Compound; Space group; System; Functional; Remark; Result
HfF4···CH3OH precursor complex on the gas-phase protolysis pathway to Hf(CH3O)F3 + HF; -; singlet state; PBE0-D3(BJ)//ωB97X-D3(BJ); not checked against measurements; enthalpy minus the summed enthalpies of the isolated reactants, all at 298 K -80.3 kJ/mol
isolated neutral C–As atom pair; -; state: lowest found, ratio: interaction energy / unscreened nuclear repulsion energy; scalar-relativistic r²SCAN; not checked against measurements; "interatomic screening function at 0.4 Å separation 0.114; interatomic screening function at 0.45 Å separation 0.0912; interatomic screening function at 0.5 Å separation 0.0734; interatomic screening function at 0.6 Å separation 0.0492; interatomic screening function at 0.7 Å separation 0.0342; interatomic screening function at 0.8 Å separation 0.0241"
wurtzite beryllia; -; Mo-for-Be substitution; r²SCAN; -; "nearest-neighbour distance d_NN of Mo (neighbour: O), charge +4 1.77 Å; off-center distance of the Mo dopant, charge state +4 0.23 Å; nearest-neighbour distance d_NN of Mo (neighbour: O), charge +3 1.76 Å; off-center distance of the Mo dopant, charge state +3 0.27 Å; nearest-neighbour distance d_NN of Mo (neighbour: O), charge +2 1.86 Å; off-center distance of the Mo dopant, charge state +2 0.25 Å"
gas-phase reaction NbEtCl4 → NbCl4 + Et; -; -; a collision-limit estimate on ωB97M-V//PBE0-D3(BJ); not checked against measurements; "upper limit of log10 k∞ (k∞ in s⁻¹) at 200 °C 3.8; upper limit of log10 k∞ (k∞ in s⁻¹) at 300 °C 6.6; upper limit of log10 k∞ (k∞ in s⁻¹) at 400 °C 8.5"
reaction FeH(CO)⁺(g) → Fe(CO)(g) + H⁺(g); -; -; ωB97M-V//ωB97X-D3(BJ); "not checked against measurements; a ground state's spin is unsure"; dissociation energy D_0 9.08 eV
reaction of the F⁻ ion with Si(SiH3)F2-H (a cluster model of Si) in water that breaks the Si-H bond; -; 3 extra explicit H2O, [etchant] = 1 M, associative pathway; PBE0-D3(BJ)/SMD//B3LYP-D4; this method missed its lab check; "Gibbs free energy barrier at 25 °C (largest rise from the reactants or any preceding minimum, including off-path minima) 91.4 kJ/mol; per-bond log10 TST rate (rate in s⁻¹) for 1 M etchant at T = 25 °C -3.2"
amorphous SiO2 with 4.1×10¹⁴ OH/cm²; -; "diethylzinc adsorbed on a full inhibitor layer of (dimethylamino)trimethylsilane (bound by SiMe3(NMe2) + H* → SiC3H9* + C2H7N; 2.8 per nm²), cell footprint 1.45 nm²"; transition-state theory on rev-vdW-DF2//r²SCAN+rVV10; "not checked against measurements; one patch of a glass that a learned potential made; the slab has a lower form; with estimated vibrations"; log10 of the molecular desorption rate constant in s⁻¹ at 150 °C 12.9
gas-phase dissociation Ti(SiH3)Cl3⁺ (rearranged) → TiCl3⁺ + SiH3; -; -; ωB97M-V//ωB97X-D3(BJ); not checked against measurements; dissociation energy D_0 3.14 eV
gaseous CH2CHNH2; -; 10 Pa partial pressure, N2 buffer gas at 100 Pa; unimolecular rate theory on r²SCAN-D4//PBE0-D3(BJ); "the same calculation in ωB97M-V missed its lab check on main-group rates; faster routes may be missing"; "decadic logarithm of the maximum total rate coefficient for single-step unimolecular decomposition in s⁻¹ at 100 °C -32.9; decadic logarithm of the maximum total rate coefficient for single-step unimolecular decomposition in s⁻¹ at 200 °C -22.5; decadic logarithm of the maximum total rate coefficient for single-step unimolecular decomposition in s⁻¹ at 300 °C -15.7; decadic logarithm of the maximum total rate coefficient for single-step unimolecular decomposition in s⁻¹ at 400 °C -11.0; temperature at which the upper bound on the total single-step unimolecular decomposition rate constant reaches 0.01 s⁻¹ 755 °C"
CaCu5-type SrCu5; P6/mmm; orientation-averaged, single crystal, diffuse surface scattering (p = 0); PBEsol + a Boltzmann size-effect model; "not checked against measurements; its bulk resistivity comes from a calculation that missed its lab check"; "resistivity of a 5 nm wide square wire at 295 K 34.5 uOhm cm; resistivity of a 10 nm wide square wire at 295 K 22.8 uOhm cm; resistivity of a 20 nm wide square wire at 295 K 16.8 uOhm cm; resistivity of a 50 nm wide square wire at 295 K 13.3 uOhm cm"
CoSi; P213; Si on Co's site; PBEsol + dilute-defect thermodynamics; not checked against measurements; "effective defect formation energy E_f,eff from the local Arrhenius slope of concentration at 300 °C, stoichiometric compound 4.01 eV; Arrhenius formation energy at 300 °C in Co-rich material (0.2 at.% excess Co) 5.36 eV; Arrhenius formation energy at 300 °C in Si-rich material (0.2 at.% excess Si) 1.31 eV"
reaction TiOF(g) + e⁻ → TiO⁺(g) + F(g) + 2e⁻; -; -; PBE0-D3(BJ)//ωB97X-D3(BJ); not checked against measurements; thermochemical reaction threshold ΔE(0 K) 12.64 eV
organosilicate glass (SiCOH) with CH3/Si = 2/3 (Si27C18O45H54 model); -; reaction Si-O + HBr → Si-Br + H-O of one molecule with one Si-O bond, one bond chosen as representative, 1.62 Å long, coordination 3 O + 1 C at the attacked Si and 2 Si at the leaving O, angle at that O 150°; r²SCAN+rVV10; the glass is a bond-switching model; "ΔZPE of the pre-reaction complex (vs. free molecule + bare glass) 0.04 eV; ZPE-corrected minus uncorrected reaction energy (both measured from the free gas and the empty glass) 0.14 eV"
diamond cubic Si; Fd-3m; Au on Si's site next to Sn on Si's site, charge -1; r²SCAN; "such values missed their lab check; one k-point can split like atoms by about 0.3 eV; the frozen core may make Si's shifts 10 to 20% too large"; "mean initial-state Si 2p binding energy shift of 2 atoms at 2.8 Å from the defect centre, relative to the pristine crystal -0.68 eV; initial-state Si 2p BE shift vs. pristine bulk (one atom, 2.9 Å from defect center) -0.88 eV; mean initial-state Si 2p binding energy shift of 2 atoms at 3.2 Å from the defect centre, relative to the pristine crystal -0.21 eV; initial-state Si 2p BE shift vs. pristine bulk (one atom, 3.3 Å from defect center) -0.30 eV; mean initial-state Si 2p binding energy shift of 3 atoms at 4.0 Å from the defect centre, relative to the pristine crystal -0.43 eV; silicon 2p initial-state chemical shift in binding energy, referenced to the perfect lattice and averaged over the 2 atoms in the lower-valued of 2 distinct sets lying 4.1 Å from the centre of the defect -0.42 eV"
aqueous oxidation of the Si-Si bond of SiH(SiH3)2-SiH3 (a cluster model of silicon) by H2O2 with F⁻; -; 3 additional explicit water molecules, 1 M preassociated etchant, stepwise oxidation; PBE0-D3(BJ)/SMD//B3LYP-D4; "this method missed its lab check; in ωB97M-V/SMD it lies below a neighboring minimum, so is no barrier from that side"; ΔG‡(TS1) relative to separated reactants (Si–O formation + 2 H transfers, 25 °C) 67.5 kJ/mol
amorphous InGaZnO4 with a low mass density of 5.53 g cm⁻³; -; "Zn atom (bonded to 4 O; 3.14 Å from the defect) at an O vacancy (charge 0; the missing O was bonded to 1 Ga and 2 Zn; nearest metals Ga at 1.4 Å, Zn at 1.8 Å, Ga at 2.9 Å, Zn at 3.1 Å and Ga at 3.8 Å)"; r²SCAN; "such values missed their lab check; a learned potential made the glass"; "C_Q (e²qQ/h) of ⁶⁷Zn 34.7 MHz; quadrupole asymmetry parameter η 0.69"
clean Pt(111); -; inhibitor layer of butanethiol (bound by BuSH → C4H9S* + ½ H2), cell footprint 1.67 nm²; rev-vdW-DF2//r²SCAN+rVV10; r2SCAN+rVV10 missed its lab check on layers' densities and losses; "incremental reaction energy per molecule from 0 to 0.6 molecules per nm² -1.86 eV; incremental reaction energy per molecule from 0.6 to 1.2 molecules per nm² -1.90 eV; incremental reaction energy per molecule from 1.2 to 1.8 molecules per nm² -1.80 eV; incremental reaction energy per molecule from 1.8 to 2.4 molecules per nm² -1.77 eV; incremental reaction energy per molecule from 2.4 to 3.6 molecules per nm² -1.44 eV; incremental reaction energy per molecule from 3.6 to 4.2 molecules per nm² -1.54 eV"
solution-phase Si-Si bond oxidation of Si(OH)3-SiH3 (Si cluster model, oxidizer: Cl2, solvent: water); -; 3 additional explicit water molecules, 1 M etchant, single-step oxidation; DLPNO-CCSD(T)/CBS//B3LYP-D4 plus ωB97M-V/SMD solvation; this method missed its lab check; "Gibbs free energy barrier at 25 °C (largest rise from the reactants or any preceding minimum) 85.0 kJ/mol; per-bond log10 TST rate (rate in s⁻¹) for 1 M etchant at T = 25 °C -2.1"
amorphous 2:1:1 indium-gallium-zinc oxide; -; "In atom (bonded to 7 O; 2.99 Å from the defect) at an O vacancy holding two H (charge +2; as one H on metal and a hydroxyl; the missing O was bonded to 3 In and 1 Zn; nearest metals Zn at 1.8 Å, In at 2.1 Å, In at 2.4 Å, In at 2.4 Å and Ga at 3.8 Å)"; r²SCAN; "not checked against measurements; a learned potential made the glass; without the cell's charged background, about 0.2 eV higher per unit of positive charge; with the core hole its sign may differ"; "initial-state indium 1s core-electron binding energy minus its mean value in the film without defects 0.15 eV; initial-state contribution to the In 1s binding energy shift, referenced to the same atom with no defect present 0.37 eV"
interstitial H in amorphous In-Zn oxide (In:Zn = 1:3); -; 153-atom sample no. 3, Fermi level at the conduction band minimum, against ½H2; DD-PBE0; "a learned potential made the glass; the activation energy is too high, to judge by measurements"; formation energy of the most stable site plus percolation barrier for migration, charge +1 0.17 eV
C54-titanium disilicide; -; Si vacancy; RPBE; not checked against measurements; "lowest principal elastic dipole moment (positive sign: defect expands the lattice) -1.8 eV; intermediate eigenvalue of the elastic dipole tensor (positive for lattice expansion) -1.2 eV; largest eigenvalue of the defect force-dipole tensor (positive when the defect expands the lattice) 1.7 eV"
hexagonal BaCuP; P6_3/mmc; after r2SCAN structural relaxation; LAK; -; "areal ballistic conductance for transport normal to the (0001) plane 0.0365 ×10¹⁵ S/m²; areal ballistic conductance for transport normal to the (10-10) plane 0.0567 ×10¹⁵ S/m²; areal ballistic conductance for transport normal to the (11-20) plane 0.0567 ×10¹⁵ S/m²; areal ballistic conductance for transport normal to the (10-11) plane 0.0548 ×10¹⁵ S/m²"
monoclinic HfZrO4 (HZO); Pc; complex formed by an Al-for-Hf substitution and an O vacancy, +1 charge state, polar o-phase, Hf and Zr ordered on alternate (001) planes, O site with O–Hf = 2.04–2.13 Å (×2) and O–Zr = 2.17 Å (×1); r²SCAN; such values missed their lab check; "initial-state O 1s BE shift vs. pristine bulk (one atom, 1.8 Å from defect center) 0.38 eV; initial-state O 1s BE shift vs. pristine bulk (one atom, 2.2 Å from defect center) -0.04 eV; initial-state O 1s BE shift vs. pristine bulk (one atom, 2.3 Å from defect center) -0.06 eV; initial-state O 1s BE shift vs. pristine bulk (one atom at 2.6 Å from the defect center, lower-valued of 2 distinct environments there) -0.35 eV; O 1s BE shift vs. defect-free bulk in the initial-state approximation (single atom 2.6 Å from the defect centre, higher-valued of 2 environments at this distance) -0.11 eV; initial-state O 1s BE shift vs. pristine bulk (one atom, 2.8 Å from defect center) 0.35 eV"
Pt2Mo-type VNi2; Immm; averaged over orientations, single crystal with fully diffuse surfaces; RPBE + a Boltzmann size-effect model; "not checked against measurements; its bulk resistivity comes from a calculation that missed its lab check"; "resistivity of a 5 nm wide square wire at 295 K 47.2 uOhm cm; resistivity of a 10 nm wide square wire at 295 K 35.4 uOhm cm; resistivity of a 20 nm wide square wire at 295 K 29.6 uOhm cm; resistivity of a 50 nm wide square wire at 295 K 26.2 uOhm cm"